Computed values

C$_{22}$H$_{12}$O$_{8}$Si$_{58}$ glass (ρ = 1.994 g/cm³) by r2SCAN+rVV10 (remark: a learned potential made the glass) => Young's modulus (Y) 84.2 GPa, bond length (mean) 2.058 Å, energy of formation ΔE$_{f}$ -0.0736 eV per atom, calculated pressure -3.8 GPa
Si$_{0.5}$Ti$_{0.22}$Ge$_{0.18}$K$_{0.1}$O$_{1.85}$ glass by r2SCAN+rVV10 (remark: a learned potential made the glass) => ρ 2.743 g/cm^3, Young's modulus (Y) 55.1 GPa, average cation coordination number 4.59, bond length (mean) 1.933 Å, energy of formation ΔE$_{f}$ -2.77 eV per atom
Al$_{0.49}$Zr$_{0.31}$Hf$_{0.2}$O$_{x}$N$_{y}$ glass (N/(N+O) = 0.28) by r2SCAN+rVV10 (remark: a learned potential made the glass) => ρ 5.550 g/cm^3, Young's modulus (Y) 155 GPa, average cation coordination number 5.21, bond length (mean) 2.015 Å, energy of formation ΔE$_{f}$ -2.85 eV per atom
amorphous La51Al28Hf21 oxynitride with 47% N by r2SCAN+rVV10 (remark: a learned potential made the glass) => ρ 6.337 g/cm^3, Young's modulus (Y) 97.4 GPa, average cation coordination number 5.40, bond length (mean) 2.300 Å, energy of formation ΔE$_{f}$ -2.56 eV per atom
As$_{11}$Se$_{75}$Te$_{14}$ glass by r2SCAN+rVV10 (remark: a learned potential made the glass) => ρ 4.567 g/cm^3, Young's modulus (Y) 13.5 GPa, average coordination number 2.15, bond length (mean) 2.453 Å, energy of formation ΔE$_{f}$ 0.0700 eV per atom
amorphous Hf61Ta26Al13 oxide by r2SCAN+rVV10 (remark: a learned potential made the glass) => ρ 8.637 g/cm^3, Young's modulus (Y) 138 GPa, average cation coordination number 6.14, bond length (mean) 2.049 Å, energy of formation ΔE$_{f}$ -3.47 eV per atom
Al$_{0.66}$Hf$_{0.34}$O$_{1.67}$ glass by r2SCAN+rVV10 (remark: a learned potential made the glass) => ρ 5.761 g/cm^3, Young's modulus (Y) 154 GPa, average cation coordination number 5.14, bond length (mean) 1.929 Å, energy of formation ΔE$_{f}$ -3.41 eV per atom
Hf$_{0.73}$Al$_{0.22}$Ti$_{0.05}$O$_{1.89}$ glass by r²SCAN (remark: a learned potential made the glass) => ε$_{s}$ 18.1
Hf$_{0.55}$Al$_{0.45}$O$_{x}$N$_{y}$ glass (N/(N+O) = 0.12) by r²SCAN (remark: a learned potential made the glass) => ε$_{s}$ 14.5
Hf$_{0.81}$Al$_{0.13}$Ti$_{0.06}$O$_{1.935}$ glass by r2SCAN+rVV10 (remark: a learned potential made the glass) => ρ 8.675 g/cm^3, Young's modulus (Y) 161 GPa, average cation coordination number 6.17, bond length (mean) 2.068 Å, energy of formation ΔE$_{f}$ -3.65 eV per atom
amorphous Zn68Sn25In7 oxide by r2SCAN+rVV10 (remark: a learned potential made the glass) => ρ 6.062 g/cm^3, Young's modulus (Y) 102 GPa, average cation coordination number 4.78, bond length (mean) 2.028 Å, energy of formation ΔE$_{f}$ -1.65 eV per atom
Al$_{0.66}$Mg$_{0.25}$P$_{0.09}$O$_{1.465}$ glass by r2SCAN+rVV10 (remark: a learned potential made the glass) => ρ 2.953 g/cm^3, Young's modulus (Y) 123 GPa, average cation coordination number 4.48, bond length (mean) 1.838 Å, energy of formation ΔE$_{f}$ -3.08 eV per atom
Sn$_{0.36}$In$_{0.35}$Zr$_{0.17}$Zn$_{0.12}$O$_{1.705}$ glass by r²SCAN (remark: a learned potential made the glass) => ε$_{s}$ 15.7
Hf$_{0.44}$Al$_{0.34}$Ta$_{0.22}$O$_{1.94}$ glass by r2SCAN+rVV10 (remark: a learned potential made the glass) => ρ 7.429 g/cm^3, Young's modulus (Y) 143 GPa, average cation coordination number 5.74, bond length (mean) 2.002 Å, energy of formation ΔE$_{f}$ -3.40 eV per atom
Ga$_{0.46}$Sn$_{0.44}$Zn$_{0.1}$O$_{1.67}$ glass by r²SCAN (remark: a learned potential made the glass) => ε$_{s}$ 13.1
amorphous B61Y39 oxide by r²SCAN (remark: a learned potential made the glass) => ε$_{s}$ 9.96
In$_{0.5}$Ga$_{0.3}$Ge$_{0.2}$O$_{1.6}$ glass by r²SCAN (remark: a learned potential made the glass) => ε$_{s}$ 13.0
In$_{0.55}$Zn$_{0.29}$Hf$_{0.08}$Sn$_{0.08}$O$_{1.435}$ glass by r²SCAN (remark: a learned potential made the glass) => ε$_{s}$ 16.4
amorphous Sb28As13Ge5Te54 by r2SCAN with HSE06's shift (remark: a learned potential made the glass) => refractive index at 1550 nm 4.953
Ga$_{0.46}$Zn$_{0.37}$W$_{0.17}$O$_{1.57}$ glass by r2SCAN+rVV10 (remark: a learned potential made the glass) => ρ 5.659 g/cm^3, Young's modulus (Y) 72.5 GPa, average cation coordination number 4.52, bond length (mean) 1.908 Å, energy of formation ΔE$_{f}$ -1.94 eV per atom
amorphous Al59Hf26Si15 oxynitride with 32% N by r2SCAN with HSE06's shift (remark: a learned potential made the glass) => calculated E$_{g}$ (Tauc) 4.54 eV, refractive index at 633 nm 1.958
Si$_{0.5}$Ba$_{0.25}$P$_{0.25}$O$_{1.875}$ glass by r²SCAN (remark: a learned potential made the glass) => ε$_{s}$ 7.01
Se$_{5}$Si$_{38}$Te$_{57}$ glass by r2SCAN with HSE06's shift (remark: a learned potential made the glass) => refractive index at 1550 nm 2.940
In$_{0.72}$Ga$_{0.28}$O$_{1.5}$ glass by r²SCAN (remark: a learned potential made the glass) => ε$_{s}$ 15.0